[PBEsol] elemental rhodium (#225), adsorbed C* on the (111) facet, unreconstructed, with the B step (close-packed, with a triangular microfacet), on the vicinal (332) surface with terraces 12.3 Å wide, one C per 8.0 Å of step, with C at the step, bonded to 1 Rh of the step's edge, 1 Rh of the terrace and 2 Rh of the step's foot (remark: converged only to about 0.04 eV): work function change relative to the clean surface = 0.14 eV
[PBEsol] copper (#225), Pd impurity on the (111) surface, unreconstructed, with the B step (close-packed, with a triangular microfacet), on the vicinal (332) surface with terraces 11.7 Å wide, one Pd per 7.6 Å of step, with Pd attached to the step as an adatom (remark: converged only to about 0.04 eV): work function change relative to the clean surface = -0.01 eV
[PBEsol] elemental ruthenium (#194), adsorbed Br* on the (0001) facet, unreconstructed, with the A step (close-packed, with a square microfacet), on the vicinal (01-19) surface with terraces 10.5 Å wide on average, between A and B steps in turn, one Br per 8.1 Å of step, with Br in the terrace's middle, in an hcp hollow, bonded to 3 Ru of the terrace (remark: converged only to about 0.04 eV): work function change relative to the clean surface = -0.13 eV